DFT results

SnBr<sub>2</sub> [Pnma]
functional: optB86b-vdW
magnetic moment: 0.00 Bohr magnetons per atom

KCu3TiSe4 [P-43m]
functional: HSE06
magnetic moment: 0.00 Bohr magnetons per atom

AlSr<sub>2</sub>SbO<sub>6</sub> [I4/m]
functional: r²SCAN+rVV10
magnetic moment: 0.00 Bohr magnetons per atom

Sr10(PO4)6S [P-3]
functional: r²SCAN
magnetic moment: 0.00 Bohr magnetons per atom

ZnNi2O3(O2) [C2/m]
functional: r²SCAN
remark: the magnetic order is undecided
magnetic moment: 0.25 Bohr magnetons per atom

Rh3CuZn4 [I4/mmm]
functional: r²SCAN
magnetic moment: 0.00 Bohr magnetons per atom

IrNi<sub>3</sub>La<sub>4</sub> [Pmm2]
functional: r²SCAN
magnetic moment: 0.00 Bohr magnetons per atom

Heusler InTiNi<sub>2</sub>
functional: r²SCAN
magnetic moment: 0.00 Bohr magnetons per atom

In<sub>2</sub>Zn<sub>3</sub>Te<sub>6</sub> [C2]
functional: r²SCAN
magnetic moment: 0.00 Bohr magnetons per atom

Ag2Nb4O11 [Cc]
functional: r²SCAN
magnetic moment: 0.00 Bohr magnetons per atom

Mn<sub>2</sub>K<sub>3</sub>F<sub>7</sub> [I4/mmm]
functional: r²SCAN+U
magnetic moment: 0.00 Bohr magnetons per atom

La<sub>2</sub>N [R-3m]
functional: LDA
magnetic moment: 0.00 Bohr magnetons per atom

Sc<sub>4</sub>SrO<sub>6</sub> [Cmcm]
functional: r²SCAN
magnetic moment: 0.00 Bohr magnetons per atom

BiSb<sub>3</sub>Se<sub>6</sub> [P2<sub>1</sub>/m]
functional: r²SCAN+rVV10
magnetic moment: 0.00 Bohr magnetons per atom

ZnSr<sub>4</sub> [I4/mmm]
functional: r²SCAN
magnetic moment: 0.00 Bohr magnetons per atom

Bi<sub>2</sub>Sr<sub>5</sub>O<sub>2</sub> [Ima2]
functional: HSE06
magnetic moment: 0.00 Bohr magnetons per atom

Cu<sub>2</sub>Nd<sub>4</sub>O<sub>7</sub> [C2/m]
functional: r²SCAN+U
remark: 4f moments left out
magnetic moment: 0.00 Bohr magnetons per atom

Tl<sub>8</sub>Cd [I4/mmm]
functional: r²SCAN
magnetic moment: 0.00 Bohr magnetons per atom

HgCu<sub>2</sub>GeTeS<sub>3</sub> [Cm]
functional: HSE06
magnetic moment: 0.00 Bohr magnetons per atom

Cd<sub>3</sub>PCl<sub>3</sub> [Pm]
functional: r²SCAN
magnetic moment: 0.00 Bohr magnetons per atom

In<sub>5</sub>La<sub>3</sub>O<sub>12</sub> [Ia-3d]
functional: r²SCAN+rVV10
magnetic moment: 0.00 Bohr magnetons per atom

Pd<sub>6</sub>Na<sub>2</sub>B [Fm-3m]
functional: r²SCAN
magnetic moment: 0.00 Bohr magnetons per atom

TiAlCsO<sub>4</sub> [Imm2]
functional: r²SCAN
magnetic moment: 0.00 Bohr magnetons per atom

TaRhO<sub>4</sub> [I4<sub>1</sub>md]
functional: r²SCAN
magnetic moment: 0.00 Bohr magnetons per atom